| Crystal | System | Method | Remark | Result |
|---|---|---|---|---|
| pristine Cu(111) | F atom (bonded to C; F-C 1.35 Å; one of 2 alike) of intact adsorbed hexafluorobutadiene, adsorbed at an areal density of 1.14/nm² | PBEsol ΔSCF on r2SCAN+rVV10 geometries | not checked against measurements | core-level shift (CLS) of F 1s, after addition of the surface's pre-adsorption work function, with respect to F bonded to C and 1.35 Å from its heavy neighbour in the free C4F6 molecule -2.17 eV |
| non-crystalline Al2O3 carrying 7.2 fluorine atoms per nm² of surface | F atom (bonded to 2 Al of the surface) of reacted XeF2 (split into Xe (with no bond to the surface) and 2 × F (on Al)), adsorbed at an areal density of 0.90/nm² | PBEsol ΔSCF on r2SCAN+rVV10 geometries | not checked against measurements; one small patch, and a learned potential made the glass; the surface is metastable, as it has a lower form; other products may be lower | F 1s binding energy shift relative to F bonded to Xe in gas-phase XeF2 3.23 eV |